First-principles data

MACE-MPA-0 (machine-learned potential) predicts that YAlAs₂ in P3m1, no. 156 has an energy of formation of -0.6 eV per atom.